First-principles data

| compound | case | functional | remark | result |
|---|---|---|---|---|
| HI adsorbed on Ru(0001) precovered with 2.9 tmm per nm² | 1.02 nm² cell, tmm: trimethylenemethane | RPBE//rev-vdW-DF2 | the same calculation in rev-vdW-DF2 missed its lab check on clean surfaces | surface binding energy of the adsorbate, Eb (negative if bound) 0.07 eV |
| MoF6 adsorbed on CO-precovered Mo(321) with 7.2 CO per nm² | 1.11 nm² cell | RPBE//rev-vdW-DF2 | the same calculation in rev-vdW-DF2 missed its lab check on clean surfaces; the layer rearranges into a higher form than its reference, and a lower one may exist; an adsorbed state may be short-lived | surface binding energy of the adsorbate, Eb (negative if bound) -0.64 eV |
| adsorption of CO on GaAs(100)-(2×2) with As–As dimers, each bonded to one H | coverage 0.78 per nm², intact | rev-vdW-DF2//r²SCAN+rVV10 | not checked against measurements | adsorption energy, negative when adsorption is favourable -0.17 eV |
| Hf(NMe2)4 adsorbed on a free monolayer of MoSe2 | coverage 0.66 per nm², intact | r²SCAN+rVV10 | not checked against measurements | adsorption energy, negative when adsorption is favourable -0.72 eV |
| COS adsorbed on Si(111), with one H on each top Si atom | coverage 0.87 per nm², intact | RPBE-D3//r²SCAN+rVV10 | not checked against measurements | adsorption energy, negative when adsorption is favourable -0.17 eV |
| Ti(NMe2)4 adsorbed on bare rutile SnO2(110) | coverage 0.78 per nm², intact | r²SCAN+rVV10 | not checked against measurements; depends on the slab's thickness; at best metastable, as a reacted form is lower in r2SCAN+rVV10 | adsorption energy, negative when adsorption is favourable -2.65 eV |
| adsorbed O2 on Ge(111):Cl with every surface Ge site bearing one Cl | coverage 0.80 per nm², intact | HSE06-D3//r²SCAN+rVV10 | not checked against measurements | adsorption energy, negative when adsorption is favourable -0.07 eV |
| C2H6 adsorbed on aminated monoclinic HfO2(001), with 3.8 bridging NH2 and 3.8 bridging OH per nm² | coverage 0.95 per nm², intact | rev-vdW-DF2//r²SCAN+rVV10 | not checked against measurements; the surface is metastable, as it has a lower form | adsorption energy, negative when adsorption is favourable -0.25 eV |
| Rh(CH2CHCH2)(CO)2 adsorbed on Rh(111) with an O precoverage of 7.9 nm⁻² | 1.01 nm² cell | RPBE//rev-vdW-DF2 | the same calculation in rev-vdW-DF2 missed its lab check on clean surfaces; the layer rearranges into a higher form than its reference, and a lower one may exist; the search may have missed a lower arrangement of the layer | surface binding energy of the adsorbate, Eb (negative if bound) -0.06 eV; adsorption energy relative to that on the clean surface (positive = destabilized) 1.56 eV |
| SiH2I2 adsorbed on Si-terminated C54-TiSi2(111) precovered with 3.9 (Cp) per nm² | 1.82 nm² cell | rev-vdW-DF2 | this method missed its lab check on clean surfaces; an adsorbed state may be short-lived; it may split as it lands; the layer has a lower arrangement that the search missed | surface binding energy of the adsorbate, Eb (negative if bound) -0.48 eV |
| HNMe2 adsorbed on fluorinated wurtzite ZnO(0001), with 5.6 bridging F per nm² | coverage 0.92 per nm², intact | rev-vdW-DF2//r²SCAN+rVV10 | not checked against measurements; the slab has an unscreened polarization field; a bond of the surface opens | adsorption energy, negative when adsorption is favourable -1.55 eV |
| atomic Cl coadsorbed with a pre-existing N adlayer (11.8 atoms nm⁻²) on Si-terminated Mo3Si(110) | 1.35 nm² cell | RPBE//rev-vdW-DF2 | the same calculation in rev-vdW-DF2 missed its lab check on clean surfaces; the surface itself rearranges; the layer rearranges into a higher form than its reference, and a lower one may exist; the layer has a lower arrangement that the search missed; may include a further rebuilding of the surface | surface binding energy of the adsorbate, Eb (negative if bound) -3.79 eV; adsorption energy relative to that on the clean surface (positive = destabilized) -0.91 eV |
| TaCl5 adsorbed on bare rutile TiO2(110) | coverage 0.87 per nm², intact | ωB97M-V//r²SCAN+rVV10 | not checked against measurements; depends on the slab's thickness; at best metastable, as a reacted form is lower in r2SCAN+rVV10 | adsorption energy, negative when adsorption is favourable -0.94 eV |
| Ir(MeCp)(cod) adsorbed on Ir(211) precovered with 5.5 H per nm² | 1.82 nm² cell, cod: 1,5-cyclooctadiene | r²SCAN+rVV10//rev-vdW-DF2 | the same calculation in rev-vdW-DF2 missed its lab check on clean surfaces; an adsorbate's ring lies on the surface, and has nearly left its metal | surface binding energy of the adsorbate, Eb (negative if bound) -3.71 eV |
| Al(iPr-amd)(C2H5)2 fragment adsorbed on Al-terminated Ni2Al3(10-11) | iPr-amd: N,N'-diisopropylacetamidinate | optB88-vdW//rev-vdW-DF2 | the same calculation in rev-vdW-DF2 missed its lab check; some starts fell apart, so it may be short-lived | surface binding energy of the adsorbate, Eb (negative if bound) -1.93 eV; formation energy ΔEf with respect to solid aluminum and gaseous CH4, NH3 and H2 5.93 eV |
| SiH3(NiPr2) on an isolated monolayer of WS2 | coverage 0.72 per nm², intact | r²SCAN+rVV10 | not checked against measurements | adsorption energy, negative when adsorption is favourable -0.53 eV |